DFT results

formula & space group & case & theory & avg. 1NN radial relaxation around the defect (+ outward, − inward) [Å] & largest host-atom relaxation distance [Å] \\
\hline
SrLaAgSe3 & C2/m & V_La⁰, 36 atoms per supercell & GGA-PBEsol & 0.110 & 0.715 \\